Calculated properties

We ran RPBE//rev-vdW-DF2 on CHCHC(ads) → C2H2(ads) + C(ads) on Rh(100) and found that its activation energy from the adsorbed reactant is 0.40 eV.

We ran RPBE//rev-vdW-DF2 on the reaction Al(iPr-amd)(C2H5)2* → Al(iPr-amd)(C2H5)* + C2H5* on Al/Cu-terminated η2-CuAl(001) (axes b < c < a) (iPr-amd: N,N'-diisopropylacetamidinate) (remark: the barrier may be too low, as DFT didn't follow the whole path; the reactant is unbound in this method, so this means little; the top lies below the separated reactants or products) and found that its activation energy from the adsorbed reactant is -0.15 eV.

We ran rev-vdW-DF2 on the surface dissociation step RuH(PF3)2* + * → Ru(PF3)2* + H* on Al/Ru-terminated RuAl(110) (remark: this method missed its lab check; the saddle has no imaginary mode on a rigid slab) and found that its activation energy from the adsorbed reactant is 0.04 eV.

We ran rev-vdW-DF2 on the reaction AlH2(N(CH3)2)* → AlH(N(CH3)2)* + H* on Al/Cu-terminated θ-CuAl2(101) (remark: this method missed its lab check) and found that its activation energy from the adsorbed reactant is 0.37 eV and its apparent activation barrier, referenced to the gas-phase reactant is -1.62 eV.

We ran r²SCAN+rVV10//rev-vdW-DF2 on the reaction Al(dmap)I2* → Al(dmap)I* + I* on Al/Ni-terminated NiAl(110) (dmap: 1-dimethylamino-2-propoxide) (remark: the same calculation in rev-vdW-DF2 missed its lab check; a bond is so stretched that an adsorbate may be little more than its pieces; the barrier may be too low, as DFT didn't follow the whole path) and found that its activation energy from the adsorbed reactant is 0.10 eV.

We ran r²SCAN+rVV10//rev-vdW-DF2 on the reaction CF4* → CF3* + F* on Ir(100) (remark: the same calculation in rev-vdW-DF2 missed its lab check) and found that its activation energy from the adsorbed reactant is 1.98 eV and its apparent activation barrier, referenced to the gas-phase reactant is 1.74 eV.

We ran rev-vdW-DF2 on the reaction CH3CH2I* → C2H5* + I* on Ru(0001) precovered with 5.9 Cl per nm² (1.02 nm² cell) (remark: this method missed its lab check on clean surfaces' barriers) and found that its activation energy from the adsorbed reactant is 0.99 eV, its reverse reaction barrier with respect to separately adsorbed products is 1.89 eV and its transition-state energy relative to that on the clean surface, both referenced to the gas phase is 1.18 eV.

When bond scission in HCOOH* to give HCO* and OH* on Mo(321) with a pre-existing CH2CHCH2 adlayer of density 2.7 nm⁻² (slab cell with a surface area of 1.11 nm²) is calculated with RPBE//rev-vdW-DF2, the activation energy from the adsorbed reactant is 0.32 eV, the reverse reaction barrier with respect to separately adsorbed products is 1.60 eV and the transition-state energy relative to that on the clean surface, both referenced to the gas phase is 0.47 eV.

We ran rev-vdW-DF2 on the reaction Ni(CH2CHCH2)(Cp)* → Ni(cyclo[CCHCHCHCH])(CH2CHCH2)* + H* on Ni-terminated δ-Ni2Si(100) (axes b < a < c) precovered with 4.8 I per nm² (slab cell with a surface area of 1.05 nm²) (remark: this method missed its lab check on clean surfaces' barriers; the layer rearranges into a higher form than its reference, and a lower one may exist) and found that its activation energy from the adsorbed reactant is 1.50 eV and its apparent activation barrier, referenced to the gas-phase reactant is 0.66 eV.

We ran r²SCAN+rVV10//rev-vdW-DF2 on the reaction SiH3CH3* → SiH2CH3* + H* on Si-terminated MnP-type RhSi(011) (axes b < a < c) precovered with 4.4 CH2CHCH2 per nm² (slab cell with a surface area of 1.58 nm²) (remark: the same calculation in rev-vdW-DF2 missed its lab check on clean surfaces' barriers; the barrier may be too high, as the path starts above the reactants' lowest state; the saddle is mainly another motion than the bond's breaking) and found that its activation energy from the adsorbed reactant is 0.61 eV, its reverse reaction barrier with respect to separately adsorbed products is 1.31 eV and its apparent activation barrier, referenced to the gas-phase reactant is 0.30 eV.

When the reaction SiH3Cl* → SiH2Cl* + H* on Si-terminated tetragonal MoSi2(112) precovered with 3.6 (Cp) per nm² (slab cell with a surface area of 1.65 nm²) is calculated with rev-vdW-DF2 (remark: this method missed its lab check on clean surfaces' barriers; the layer rearranges into a higher form than its reference, and a lower one may exist; the search may have missed a lower arrangement of the layer), the activation energy from the adsorbed reactant is 0.87 eV, the reverse reaction barrier with respect to separately adsorbed products is 0.85 eV and the apparent activation barrier, referenced to the gas-phase reactant is 0.57 eV.

We ran RPBE//rev-vdW-DF2 on the reaction Hf(cyclo[CCHCHCHCH])CpCl* → Hf(cyclo[CCHCHCHCH])Cl* + (Cp)* on Hf/N-terminated HfN(100) and found that its activation energy from the adsorbed reactant is 1.04 eV.

When the splitting of SiFN(CH3)2* into N(CH3)2* and SiF* on the (010) face of NiSi terminated by nickel and silicon (b the shortest axis, c the longest) is calculated with r²SCAN+rVV10//rev-vdW-DF2 (remark: the same calculation in rev-vdW-DF2 missed its lab check), the activation energy from the adsorbed reactant is 0.35 eV.

When the reaction MoOCl4* → MoOCl3* + Cl* on Si-terminated Mo3Si(110) precovered with 14.8 O per nm² (1.35 nm² cell) is calculated with optB88-vdW//rev-vdW-DF2 (remark: the same calculation in rev-vdW-DF2 missed its lab check on clean surfaces' barriers; the surface itself rearranges; an adsorbed state may be short-lived; only a state on top of the layer, and a chemisorbed one may have been missed; it may split as it lands; the layer has a lower arrangement that the search missed; the layer rearranges into a higher form than its reference, and a lower one may exist), the activation energy from the adsorbed reactant is 0.51 eV.

When the CH3CCHCCH2* fragmentation step giving CH2CCHC* + CH3* on a CoSi2(110) slab with an Co/Si mixed termination is calculated with optB88-vdW//rev-vdW-DF2 (remark: the same calculation in rev-vdW-DF2 missed its lab check), the activation energy from the adsorbed reactant is 1.71 eV.